| crystal | symmetry | case | functional | typical Ag–Ag nearest-neighbor distance [Å] | typical interatomic distance from silver to the closest tantalum atom [Å] | typical Ta–Ta nearest-neighbor distance [Å] |
|---|---|---|---|---|---|---|
| elemental tantalum | #229 | random substitution of tantalum by silver, concentration of 6.0 per 100 host sites | PBEsol | 3.63 | 2.84 | 2.80 |